IrCuCdGa (I-4m2) by DFT (r2SCAN) -> density of electronic states g(E) within roughly 0.2 eV on either side of the Fermi level 0.346 states/eV per atom, mean Fermi velocity ⟨vF⟩ 7.088 10⁵ m/s